Computed values

| Formula | Space group | Case | lab value | Functional | Remark | Result |
|---|---|---|---|---|---|---|
| Li-Ti-Pt compound LiTiPt<sub>2</sub> | P4/mmm, No. 123 | - | - | TM | - | formation energy -0.73 eV/atom |
| AuInO<sub>2</sub> (gold indium oxide) | P6<sub>3</sub>/mmc, No. 194 | - | - | PBEsol | - | volume 14.7 Å³/atom |
| tetragonal Mn3AuN | P-4m2, No. 115 | - | - | PBEsol | - | magnetic moment 0.00 μB/atom |
| CF<sub>3</sub>I | Cmce, No. 64 | - | - | r²SCAN+D3(BJ) | - | longest distance from C to its first shell of neighbours 1.330 Å |
| C<sub>18</sub>H<sub>8</sub>N<sub>4</sub>O<sub>2</sub> | C2/m, No. 12 | at 1 GPa | - | HSE06+D3(BJ) | - | calculated smallest direct gap 2.758 eV |
| Ti-Co-Bi compound Ti<sub>3</sub>CoBi | P2<sub>1</sub>/m, No. 11 | - | - | r2SCAN | - | density of states within about 0.2 eV of the Fermi level 0.876 states/eV per atom |
| Fe3CuPtNi7 | Pmmm | - | - | AM05 | - | calculated band gap 0.00 eV |
| Zn2SiO4 | I-42d | at 2.5 GPa | Zn2SiO4 (willemite, R-3) at ambient pressure: band gap 5.4 eV | AM05 | - | calculated smallest direct gap 2.965 eV |
| Pt-Cu compound PtCu<sub>3</sub> | Pmm2, No. 25 | - | - | r2SCAN | - | volume 12.7 Å³/atom |
| MgGa<sub>2</sub>HfO<sub>6</sub> (magnesium gallium hafnium oxide) | R3, No. 146 | - | - | r2SCAN | - | median energy of the optical transitions 10.33 eV |
| Y-Al-Sn compound Y<sub>12</sub>AlSn<sub>3</sub> | P4/mmm, No. 123 | - | - | r2SCAN | - | density of states within about 0.4 eV of the Fermi level 1.273 states/eV per atom |
| Cu<sub>2</sub>SnTe<sub>3</sub> (copper tin telluride) | Imm2, No. 44 | at 3 GPa | - | PBEsol | - | density of states within about 0.2 eV of the Fermi level 0.126 states/eV per atom |
| C4H12F4O2Te2Sn2 | P-1 | - | - | SevenNet-0+D3(BJ) (machine-learned potential) | without LO-TO splitting | highest zone-center phonon 3120 cm-1 |
| La4TiAsTe2 | P2/m | - | - | HSE06 | - | calculated band gap 0.00 eV |
| Cu-Ir-In compound Cu<sub>3</sub>IrIn<sub>8</sub> | Pm-3m, No. 221 | at 3 GPa | - | HISS | doubtful | density of states within about 0.4 eV of the Fermi level 0.342 states/eV per atom |
| Y2CoWO6 | R-3, no. 148 | no spin | - | r²SCAN-L | - | density of states within about 0.2 eV of the Fermi level 0.624 states/eV per atom |
| Zn<sub>5</sub>MgS<sub>4</sub>Se<sub>2</sub> | P3m1, No. 156 | at 1 GPa | - | BLYP | - | electron effective mass 0.17 m_e |
| Pb<sub>4</sub>SSe<sub>2</sub>Te | F222, No. 22 | biaxially strained by +3% in the (110) plane, cell otherwise fixed | - | r2SCAN | - | mean in-plane stress, positive in tension 3.042 GPa |
| Ca<sub>2</sub>Ge<sub>4</sub>Se<sub>3</sub>S<sub>3</sub> | P2/m, No. 10 | - | - | SevenNet-l3i5 (machine-learned potential) | - | bulk modulus 44 GPa |
| Nb-Ni compound NbNi<sub>5</sub> | F-43m, No. 216 | at 1.5 GPa | - | TM | - | volume 11.5 Å³/atom |
| HgAg<sub>2</sub>SiSTe<sub>3</sub> | Cm, No. 8 | - | - | PET-MAD-S 1.6 (machine-learned potential) | - | bulk modulus 28 GPa |
| K4BeAsP | R3m | - | - | r2SCAN | - | formation energy -0.54 eV/atom |
| TiCo5Al4 | P4/mmm | - | - | WC | - | density of states within about 0.2 eV of the Fermi level 0.645 states/eV per atom; largest spin moment on one atom 0.000 μB |
| Ti7CoCu8 | Pmm2 | - | - | EAM (force field) | - | bulk modulus 106 GPa |